cubic intermetallic Al₃Sc in Pm-3m (Sc excess of 0.2 at.%) was studied in RPBE + dilute-defect thermodynamics (remark: the same calculation in r2SCAN missed its lab check on diffusion in compounds), where its effective activation energy at 300 °C of diffusion by the Al vacancy, formation plus migration equals 1.60 eV, its effective activation energy at 300 °C of diffusion by the Al antisite-vacancy pair, formation plus migration equals 8.31 eV, its effective activation energy at 300 °C of diffusion by the Sc antisite-vacancy pair, formation plus migration equals 1.67 eV and its effective activation energy at 300 °C of diffusion by the Sc interstitial, formation plus migration equals 3.43 eV. Within PBEsol + dilute-defect thermodynamics, cubic intermetallic Al₃Zr in Pm-3m (Zr excess of 0.2 at.%) (remark: the same calculation in r2SCAN missed its lab check on diffusion in compounds) is found to have an effective activation energy at 300 °C of diffusion by the Al vacancy, formation plus migration of 1.43 eV, an effective activation energy at 300 °C of diffusion by the Zr vacancy, formation plus migration of 4.80 eV, an effective activation energy at 300 °C of diffusion by the Al antisite-vacancy pair, formation plus migration of 7.27 eV, an effective activation energy at 300 °C of diffusion by the Zr antisite-vacancy pair, formation plus migration of 1.48 eV, an effective activation energy at 300 °C of diffusion by the Al interstitial, formation plus migration of 3.80 eV and an effective activation energy at 300 °C of diffusion by the Zr interstitial, formation plus migration of 4.78 eV.